amorphous HfO₂ surface with F at an areal density of 6.7 atoms/nm², S atom (bonded to H and C, and to Hf of the surface) of intact adsorbed EtSH, surface concentration Γ = 0.84 nm⁻² by r2SCAN+rVV10 (remark: one small patch, and a learned potential made the glass; the surface is metastable, as it has a lower form) → S–H bond length 1.35 Å, S–C bond length 1.84 Å, bond length between adsorbate S and surface Hf 2.78 Å, height above the topmost non-hydrogen atom of the adsorbate-free surface 0.0 Å
interstitial Si near the interface of Si4O5N2 on Si(001), 1.6 Å into the Si from interface 1, bonded to 1 N + 1 O + 1 Si at charge +2, bonded to 2 Si at charge -1, Fermi level at the VBM of Si, against Si by HISS (remark: one site in one model; its depth differs with its charge; not checked against measurements) → E^f (q = +2) 2.23 eV, E^f (q = -1) 4.50 eV
amorphous Ga-Zn mixed oxide with a molar Ga-to-Zn ratio of 1:1, Zn atom (bonded to 4 O; 3.43 Å from the defect) at an O vacancy holding one H (charge +1; as H on metal; the missing O was bonded to 2 Ga and 1 Zn; nearest metals Ga at 1.8 Å, Ga at 1.9 Å, Zn at 2.6 Å, Zn at 2.9 Å and Ga at 3.3 Å) by HSE06 on r2SCAN geometries (remark: such values missed their lab check; a learned potential made the glass) → ⁶⁷Zn quadrupolar coupling constant C_Q -30.2 MHz
monoclinic ZrO₂ (space group No. 14), v_{O}–La_{Zr} pair, charge -2, spin 1/2, on the O site with 3 Zr at a mean 2.09 Å, about C1 symmetry, nucleus: Zr with 7 O at 2.06 to 2.26 Å, 3.55 Å from the atom with the most spin by HSE (remark: not checked against measurements) → quadrupolar coupling constant of ⁹¹Zr -21.8 MHz, EFG asymmetry parameter η 0.54